{"formula": "HfO2", "sg": "P42/nmc", "case": "(100) surface, 3.6 Å film", "xc": "MACE-MPA-0 (machine-learned potential)", "surface energy [J/m²]": 0.9}
{"formula": "magnesium oxide", "case": "(110)-oriented surface, 6.0 Å thick", "xc": "DFT-PBE", "surface energy [J/m²]": 2.1, "experimental value": "MgO (Fm-3m): mean surface energy 1.2 J/m² (298 K)"}
{"formula": "delafossite copper indium oxide", "case": "(112̄0)-oriented surface, 5.0 Å thick", "xc": "PBE+D3", "remark": "doubtful: it includes the strain energy of another functional's geometry", "surface energy [J/m²]": 1.1}
{"formula": "zincblende tantalum carbide", "case": "(110)-oriented surface, 6.7 Å thick", "xc": "PW91", "remark": "doubtful: it includes the strain energy of another functional's geometry", "surface energy [J/m²]": 2.2, "experimental value": "TaC (phase not stated): mean surface energy 1.29 J/m² (1373 K)"}
{"formula": "NbMo2CN2", "sg": "P3m1", "case": "(11-20) surface, 4.4 Å film", "xc": "DFT-r2SCAN", "remark": "doubtful: it includes the strain energy of another functional's geometry", "surface energy [J/m²]": 2.9}
{"formula": "MgZnO₂", "sg": "C2/m, monoclinic", "case": "(100)-oriented surface, 12.9 Å thick", "xc": "rigid-ion Morse (force field)", "surface energy [J/m²]": 1.1}
{"formula": "W₂MoSi₆", "sg": "C222, orthorhombic", "case": "(001)-oriented surface, 19.8 Å thick", "xc": "DFT-PBEsol", "surface energy [J/m²]": 2.3}
{"formula": "PdSi", "sg": "P4/nmm", "case": "(001) surface, 20.1 Å film", "xc": "DFT-PBE", "surface energy [J/m²]": 1.0}
{"formula": "ZrHfN₂", "sg": "P4/mmm, tetragonal", "case": "(110)-oriented surface, 6.8 Å thick", "xc": "DFT-PBEsol", "surface energy [J/m²]": 1.6}
{"formula": "B20 MnSi", "sg": "P213", "case": "(001) surface, 6.8 Å film", "xc": "DFT-PBEsol", "remark": "doubtful: it includes the strain energy of another functional's geometry", "surface energy [J/m²]": 2.4}
{"formula": "YCu2", "sg": "Imma", "case": "(100) surface, 8.5 Å film", "xc": "DFT (LDA)", "remark": "doubtful: it includes the strain energy of another functional's geometry", "surface energy [J/m²]": 1.6}
{"formula": "rocksalt zirconium nitride", "case": "(110)-oriented surface, 4.9 Å thick", "xc": "PET-OMat-S (machine-learned potential)", "surface energy [J/m²]": 2.4}
{"formula": "ZrTiN₂", "sg": "P4/mmm, tetragonal", "case": "(110)-oriented surface, 4.4 Å thick", "xc": "DFT-PBEsol", "surface energy [J/m²]": 1.5}
{"formula": "FePtNi", "sg": "P3m1, trigonal", "case": "(112̄0)-oriented surface, 4.0 Å thick", "xc": "DFT-r2SCAN", "remark": "doubtful: it includes the strain energy of another functional's geometry", "surface energy [J/m²]": 2.1}
{"formula": "RuNbO₄", "sg": "Cmmm, orthorhombic", "case": "(010)-oriented surface, 9.9 Å thick", "xc": "DFT-PBEsol", "surface energy [J/m²]": 0.8}
{"formula": "CaPd₂Si₂", "sg": "I4/mmm, tetragonal", "case": "(100)-oriented surface, 4.2 Å thick", "xc": "DFT (LDA)", "remark": "doubtful: it includes the strain energy of another functional's geometry", "surface energy [J/m²]": 1.5}